Calculated properties

Within r2SCAN meta-GGA, Hg3Ag2Pt2 (space group I4/mmm) is found to have an enthalpy of formation of 0.05 eV atom⁻¹.

V8GeSi9As6 (space group Cm) was studied in r2SCAN meta-GGA, where its V/N equals 14.2 Å³/atom.

Ga8SbBr8Cl7 (space group P2) was studied in rev-vdW-DF2, where its V/N equals 30.1 Å³/atom.

Cu5Si (space group C2/m) was studied in r2SCAN meta-GGA, where its V/N equals 11.6 Å³/atom.

A dilute Rh solute in CoBeB (space group Pnma) was studied in r2SCAN meta-GGA, where its enthalpy of solution of Rh substituting for Co equals -0.64 eV, its heat of solution of rhodium on the cobalt sublattice at the solubility limit equals 0.94 eV and its ΔV per Rh-for-Co substitution equals 5.0 Å^3.

ZnPt8K2 (space group R-3m) was studied in r2SCAN meta-GGA, where its enthalpy of formation equals -0.24 eV atom⁻¹.

Within HSE06 hybrid DFT, Na3AlH2P2O9 (space group C2/m) is found to have a computed minimum vertical gap between the valence and conduction bands of 6.48 eV.

Within r2SCAN+rVV10, InSe2 (space group C2/m) is found to have a vacuum potential step across an isolated monolayer of 0.00 eV.